DFT results

We ran r2SCAN meta-GGA on an In atom (bonded to 5 O; to 6 O without the defect; 3.68 Å from the defect) at an O vacancy holding one H (charge -1; as H on metal; the missing O was bonded to 2 In and 2 Zn; nearest metals Zn at 1.9 Å, In at 2.0 Å, In at 2.5 Å, Zn at 2.8 Å and In at 3.5 Å) in amorphous InGaZnO4 (cooled at 270 K/ps) (remark: not checked against measurements; a learned potential made the glass; metals trap two of the electrons, and in HSE06 such forms are almost never as stable as charge +1; includes a lasting rearrangement of the glass; without the cell's charged background, about 0.2 eV higher per unit of positive charge; with the core hole its sign may differ) and found that its initial-state indium 1s core-electron binding energy minus its mean value in the film without defects is 0.44 eV and its initial-state In 1s core-level binding energy shift relative to the same atom in the defect-free structure is -0.05 eV.